First-principles data

Q: What does DFT-r2SCAN give for Zn2AlO2N (Cmc21)?
A: The total magnetic moment per atom is 0.00 μB per atom.

Task: estimate the DFT-r2SCAN result for Aurivillius-phase Ta2Bi2BaO9 (I4/mmm, No. 139).
Answer: total magnetic moment per atom 0.00 μB per atom

Q: What does r2SCAN+U give for monoclinic RuMn2Ba3O9 (Cm, No. 8)?
A: The total magnetic moment per atom is 0.00 μB per atom.

Q: What does DFT-r2SCAN give for orthorhombic InAg3Ba3 (Cmcm, No. 63)?
A: The total magnetic moment per atom is 0.00 μB per atom.